{"compound": "one Ta atom on free-standing pristine monolayer 1H-WSe2, at 6% biaxial tension", "system": "at the transition state for passing through", "method": "r2SCAN+rVV10", "remark": "the spin state depends on the k-mesh", "Hirshfeld moment on Ta [μ_B]": 2.27, "total spin moment of the cell [μ_B]": 3}